{"compound": "MgCdSe₂", "space_group": "I4̄2d", "system": "(110) facet, 17.0 Å film", "method": "r2SCAN", "ionization potential [eV]": 6.34}
{"compound": "Hf₂SSe₂Te", "space_group": "P3m1", "system": "neutral Te_{S}, under +1.2% of biaxial strain in the (0001) plane (on the ordered crystal's own axes), 24-atom cell, from the pure elements", "method": "PBE", "remark": "doubtful: it includes the strain energy of another functional's geometry", "E_form [eV]": 1.46}
{"compound": "MoPAs", "space_group": "Cmc2₁", "system": "(010) facet, 5.8 Å film", "method": "PBEsol", "remark": "doubtful: it includes the strain energy of another functional's geometry", "surface energy per unit area [J/m²]": 1.23}
{"compound": "TiMoC₂", "space_group": "R3̄m", "system": "(112̄0) facet, 7.6 Å film", "method": "r2SCAN", "surface energy per unit area [J/m²]": 3.17}
{"compound": "Ta₂Pt₂S₅ClSe₂", "space_group": "P3m1", "system": "far pair", "method": "PBE+D3(BJ)", "remark": "doubtful: the reference from which the result counts may be unsound", "defect–defect interaction energy (negative if attractive) [eV]": -1.062}
{"compound": "Ge2SSe", "space_group": "P21/m", "method": "LDA", "B_0 [GPa]": 43}
{"compound": "LaBiFe2O6", "space_group": "R3", "method": "PET-OMat-S (machine-learned potential)", "B_0 [GPa]": 120}
{"compound": "Pd", "space_group": "Fm-3m", "method": "rSCAN", "D(E) averaged from about 0.2 eV below to about 0.2 eV above E_F [states/eV per atom]": 2.007, "mean magnitude of the group velocity on the Fermi surface [10⁵ m/s]": 2.977}